Within r²SCAN, chalcopyrite InAlAs2 (I-42d) is found to have a fixed-lattice dE_CBM/dT at room temperature of -0.15 meV/K, a CBM ZPR (fixed lattice) of -19 meV and a phonon-induced CBM shift at room temperature in a fixed cell of -54 meV. Within r²SCAN, tetragonal C3A (#139) is found to have a fixed-lattice dE_CBM/dT at room temperature of -0.36 meV/K, a CBM ZPR (fixed lattice) of -267 meV and a phonon-induced CBM shift at room temperature in a fixed cell of -319 meV. cubic Cd7ZnTe8 (#216) was studied in r²SCAN, where its fixed-lattice dE_CBM/dT at room temperature equals -0.12 meV/K, its CBM ZPR (fixed lattice) equals -16 meV and its phonon-induced CBM shift at room temperature in a fixed cell equals -46 meV. Within r²SCAN, trigonal Mo2TeS3 (#156) is found to have a fixed-lattice dE_CBM/dT at room temperature of -0.13 meV/K, a CBM ZPR (fixed lattice) of -25 meV and a phonon-induced CBM shift at room temperature in a fixed cell of -51 meV. Within r²SCAN, wolframite InTaO4 (P2/c) is found to have a temperature coefficient of the valence band edge at room temperature (fixed lattice) of 0.45 meV/K, a zero-point shift ΔE_VBM without lattice expansion of 266 meV and a VBM renormalization at room temperature without thermal expansion of 342 meV. monoclinic Mg2Si2As3P (#5) was studied in r²SCAN, where its temperature coefficient of the valence band edge at room temperature (fixed lattice) equals 0.18 meV/K, its zero-point shift ΔE_VBM without lattice expansion equals 37 meV and its VBM renormalization at room temperature without thermal expansion equals 74 meV. wurtz-stannite AgCd2GaS4 was studied in r²SCAN, where its temperature coefficient of the valence band edge at room temperature (fixed lattice) equals 0.16 meV/K, its zero-point shift ΔE_VBM without lattice expansion equals 56 meV and its VBM renormalization at room temperature without thermal expansion equals 81 meV. Within r²SCAN, gallium mononitride is found to have a fixed-lattice dE_CBM/dT at room temperature of -0.15 meV/K, a CBM ZPR (fixed lattice) of -84 meV and a phonon-induced CBM shift at room temperature in a fixed cell of -110 meV.